DFT results

- BaHf$_2$O$_5$ (space group Cmmm, No. 65): GW (G0W0 from r²SCAN) calculated E$_{gap}$ 5.33 eV
- ScReB4 (space group Cmmm): r²SCAN calculated E$_{gap}$ 0.00 eV